According to DFT-r2SCAN, VNiIr (space group Cm) has a computed band-gap energy (incl. SOC) of 0.00 eV.